Calculated properties

When Pd3SnO8 (P21/c, no. 14) (temperature: 900, bands: hse06, carriers: electrons, doping: 19) is calculated with perturbation theory (r2SCAN), the electronic contribution to the dielectric constant as entered in AMSET is 13.7.

When Na2AgBi (Cmcm) (temperature: 600, bands: hse06, carriers: electrons, doping: 19) is calculated with perturbation theory (r2SCAN), the electronic contribution to the dielectric constant as entered in AMSET is 12.9.

When ZrSnTe3 (Fddd, no. 70) (temperature: 600, bands: hse06, carriers: holes, doping: 19) is calculated with perturbation theory (r2SCAN), the electronic contribution to the dielectric constant as entered in AMSET is 14.7.

When ZrCoBi (F-43m, no. 216) (temperature: 900, bands: hse06, carriers: holes, doping: 19) is calculated with perturbation theory (r2SCAN), the electronic contribution to the dielectric constant as entered in AMSET is 18.6.

When InS (Pbca, no. 61) (temperature: 600, bands: hse06, carriers: holes, doping: 19) is calculated with perturbation theory (r2SCAN), the electronic contribution to the dielectric constant as entered in AMSET is 7.3.

When Na2AuSb (Cmcm, no. 63) (temperature: 600, bands: hse06, carriers: electrons, doping: 19) is calculated with perturbation theory (r2SCAN), the electronic contribution to the dielectric constant as entered in AMSET is 13.9.

When PdGa2Te4 (I4/m) (temperature: 600, bands: hse06, carriers: electrons, doping: 19) is calculated with perturbation theory (r2SCAN), the electronic contribution to the dielectric constant as entered in AMSET is 11.5.

We ran perturbation theory (r2SCAN) on InSbSi2Te6 (R3) (temperature: 600, bands: hse06, carriers: holes, doping: 19) and found that its electronic contribution to the dielectric constant as entered in AMSET is 13.3.